Au2Ni4Sn7, slab model of the (001) surface, about 8 Å thick, orientation given in the ordered crystal's axes, with lead in place of the outermost tin; HSEsol; work function Φ: 4.61 eV